Calculated properties

LDA gives cobalt tin germanide (Co2SnGe2) in P-3m1, no. 164 an energy of formation of -0.01 eV/atom.
PBEsol gives CaZn2TeO6 in R3, no. 146 a volume of 11.8 Å³/atom.
PBEsol gives BaSrTa2O6 in P4/mmm (+1.2% shear strain between [001] and [110]) a phonon-limited resistivity at 300 K of 9.4 μΩ cm.
HSE06+D3 predicts that H5NBr2 in Imm2, no. 44 (at 6 GPa) has a calculated band gap of 6.14 eV.
MACE-MPA-0 (machine-learned potential) predicts that HfVW intermetallic in P4/nmm, no. 129 has a shear modulus (Hill average) of 40.39 GPa, a Young's modulus (Hill average) of 111.8 GPa, an elastic constant C11 of 254.5 GPa, an elastic constant C12 of 94.60 GPa, an elastic constant C13 of 120.6 GPa and an elastic constant C33 of 274.3 GPa.
PBEsol predicts that DyCoSi3 in I4mm has a calculated band gap of 0.00 eV.
r2SCAN+rVV10 predicts that NbF2Cl2 in P2/c (at 4.5 GPa) has a lowest optical phonon at the zone centre (negative if imaginary) of 66.77 cm⁻¹.
B3LYP+SOC gives Ca2Ta2O7 in Fd-3m a calculated smallest direct gap of 4.002 eV.
PET-MAD-S 1.6 (machine-learned potential) predicts that LiScAuTl in F-43m has a longitudinal speed of sound in a polycrystal of 3.200 km/s, a transverse speed of sound in a polycrystal of 1.547 km/s and an elastic Debye temperature of 195.1 K.
r2SCAN+D3(BJ) predicts that Ca2Rh3P in R-3m has a density of states within about 0.2 eV of the Fermi level of 0.461 states/eV per atom.
LDA predicts that Pb5SSe3Te in I4mm, no. 107 (-0.75% uniaxial strain along [001]) has an energy relative to the unstrained cell of 0.584 meV/atom and a uniaxial stress, positive in tension of -0.901 GPa.
GW (G₀W₀@HSE06) gives PbZn3S3Te in P3m1, no. 156 (on the lattice of HgZn3S3Te) a calculated smallest direct gap of 2.048 eV.
SCAN+rVV10 gives Ba4MgIn intermetallic in P4/mmm, no. 123 a volume of 47.5 Å³/atom.
HSE06 predicts that Ba2HfZrSi2O10 in P-1, no. 2 has a highest zone-centre vibration of the computed cell of 942.2 cm⁻¹.
PBEsol gives scandium indium gallium oxide (Sc2InGaO6) in P-3m1, no. 164 a volume of 12.1 Å³/atom.
SOGGA11 gives Cs2HgPbSe4 in I-4 an energy of formation of -0.58 eV/atom.
HSE06 predicts that strontium zinc gallium germanide (SrZn2GaGe) in I4mm, no. 107 has a lowest optical phonon at the zone centre (negative if imaginary) of 72.94 cm⁻¹.
PET-OMat-S (machine-learned potential) gives Ta3WMo2 intermetallic in P4/mmm, no. 123 a volume of 16.9 Å³/atom.
HSE06 gives TiAuGa intermetallic in F-43m, no. 216 (on the lattice of HfAuGa) (remark: without LO-TO splitting) a top optical phonon of 193 cm-1.
PBEsol predicts that Hg3Ag intermetallic in Cmmm, no. 65 has a density of states within about 0.2 eV of the Fermi level of 0.276 states/eV per atom, a mean Fermi velocity of 11.14 10⁵ m/s, a shear modulus (Hill average) of 8.42 GPa, a Young's modulus (Hill average) of 24.20 GPa, a Poisson's ratio (Hill average) of 0.437 and a longitudinal speed of sound in a polycrystal of 2.316 km/s.
PBEsol on HSE06 bands with spin–orbit coupling predicts that zinc-blende ZnS in F-43m (+1% biaxial strain in the (111) plane) has an electron mobility at 300 K (mean over directions) of 422.3 cm²/(V s), an electron mobility at 300 K (in the strained plane, on average) of 427.1 cm²/(V s), an electron mobility at 300 K (normal to the strained plane) of 412.6 cm²/(V s), a hole mobility at 300 K (mean over directions) of 55.33 cm²/(V s), a hole mobility at 300 K (in the strained plane, on average) of 29.10 cm²/(V s) and a hole mobility at 300 K (normal to the strained plane) of 107.8 cm²/(V s). As measured, unstrained ZnS (zincblende, F-43m) has an electron mobility of 0.014 m²/(V s) (293 K). As measured, unstrained ZnS (β, zincblende, F-43m) has a hole mobility of 10 cm²/(V s).
PET-OMat-S (machine-learned potential) gives MgWPt2 intermetallic in P4/mmm, no. 123 an energy of formation of -0.50 eV/atom.
MACE-MPA-0 (machine-learned potential) gives gold indium sulfide (AuInS2) in P42/m, no. 84 (remark: without LO-TO splitting) a top optical phonon of 307 cm-1.
RPA@r2SCAN gives MgNbPt2 intermetallic in P4/mmm, no. 123 an energy of formation of -0.77 eV/atom.
PET-OMat-S (machine-learned potential) predicts that WFeIrRh in I-4m2 has a shear modulus (Hill average) of 132.9 GPa, a Young's modulus (Hill average) of 327.6 GPa, an elastic constant C11 of 294.4 GPa, an elastic constant C12 of 125.9 GPa, an elastic constant C13 of 163.4 GPa and an elastic constant C33 of 373.5 GPa.
HSE06 predicts that RuRh2Al3 intermetallic in P4/mmm, no. 123 (on the lattice of RuCo2Al3) has a density of states within about 0.2 eV of the Fermi level of 0.164 states/eV per atom.
r²SCAN gives YNiAuZn intermetallic in R3m, no. 160 an energy of formation of -0.51 eV/atom.
HSE06 gives Ag2AlAsS4 in P1, no. 1 (+2.4% biaxial strain in the (001) plane, other dimensions held) a calculated smallest direct gap of 2.296 eV.
r²SCAN gives TaRhNi2 in I4/mmm a lattice constant a of 3.698 Å, a lattice constant c of 7.536 Å, a density of 12.93 g/cm³ and a mean distance to the nearest neighbour of 2.615 Å.
r2SCAN+D3(BJ) gives MgGa2SiN4 in I-42m, no. 121 (at 9 GPa) a calculated band gap of 3.74 eV.
r2SCAN+rVV10 gives TlInSeCl6 in I-4, no. 82 (-0.8% uniaxial strain along [001]) a calculated smallest direct gap of 2.537 eV.
vdW-DF2 gives ordered Mg0.8Zn0.2S in R3m, no. 160 a volume of 23.1 Å³/atom.